HISS gives YMgB4 (P6/mmm, no. 191) ((2,2) superlattice) a density of states within about 0.4 eV of the Fermi energy of 0.193 states/eV per atom.
r2SCAN+D3(BJ) predicts that Ti4S5Te3 (P3m1, no. 156) (+1.2% uniaxial strain parallel to [11-20]) has a density of states within about 0.4 eV of the Fermi energy of 0.470 states/eV per atom, an energy difference ΔE with respect to the unstrained lattice of 0.811 meV atom⁻¹ and a uniaxial normal stress (compression negative) of 1.112 GPa.
DFT-PBEsol predicts that Nb2Co2NiAl (P2/m, no. 10) has a density of states within about 0.4 eV of the Fermi energy of 0.869 states/eV per atom and a highest zone-center phonon frequency of the computed cell of 416.4 cm^-1.
HSE12s predicts that ZrMoTiTe6 (R3, no. 146) has a density of states within about 0.4 eV of the Fermi energy of 0.249 states/eV per atom, a spin polarization around the Fermi energy of 39.49 % and a largest single-site spin moment (m_max) of 2.274 μB.
BLYP gives Ti3Zn2Cd (Cmmm) a density of states within about 0.4 eV of the Fermi energy of 1.071 states/eV per atom, a spin polarization around the Fermi energy of -6.31 % and a largest single-site spin moment (m_max) of 0.330 μB.
SG4 predicts that FrRbSe3S (Cm, no. 8) has a density of states within about 0.4 eV of the Fermi energy of 0.450 states/eV per atom.
LAK gives VPd3 (R-3m, no. 166) a density of states within about 0.4 eV of the Fermi energy of 1.092 states/eV per atom, a spin polarization around the Fermi energy of 68.55 % and a largest single-site spin moment (m_max) of 1.765 μB.
DFT-r2SCAN gives MgScPt (P2_1/m, no. 11) a density of states within about 0.4 eV of the Fermi energy of 0.548 states/eV per atom.
OFR2 gives Ti3CoIr2Al6 (Cmmm, no. 65) (pressurized to 15 GPa) a density of states within about 0.4 eV of the Fermi energy of 0.595 states/eV per atom.
DFT-r2SCAN gives Ba2MgCa (Imm2, no. 44) a density of states within about 0.4 eV of the Fermi energy of 0.929 states/eV per atom and a highest zone-center phonon frequency of the computed cell of 135.3 cm^-1.
r2SCAN-L gives BaSrMg2Si2 (P4mm, no. 99) a density of states within about 0.4 eV of the Fermi energy of 0.117 states/eV per atom.
HLE17 predicts that La6Sc2SO (Fm-3m) has a density of states within about 0.4 eV of the Fermi energy of 2.524 states/eV per atom.
DFT-r2SCAN predicts that YRu2Si2 (Fmmm, no. 69) has a density of states within about 0.4 eV of the Fermi energy of 0.449 states/eV per atom and a highest zone-center phonon frequency of the computed cell of 402.1 cm^-1.
WC gives Ba3Sr3Zn2 (Immm, no. 71) a density of states within about 0.4 eV of the Fermi energy of 0.931 states/eV per atom and an enthalpy of mixing ΔH_mix from the P4/mmm end members Sr3Zn and Ba3Zn of -2.063 meV atom⁻¹.
DFT-r2SCAN gives Nb4Rh4BiSb3 (P-43m, no. 215) a density of states within about 0.4 eV of the Fermi energy of 0.767 states/eV per atom, a spin polarization around the Fermi energy of 56.81 %, a highest zone-center phonon frequency of the computed cell of 223.8 cm^-1, a largest single-site spin moment (m_max) of 1.008 μB and an enthalpy of mixing ΔH_mix from the F-43m end members NbRhSb and NbRhBi of -7.142 meV atom⁻¹.
DFT (LDA) predicts that Zr5TiO6 (P-6) has a density of states within about 0.4 eV of the Fermi energy of 0.169 states/eV per atom.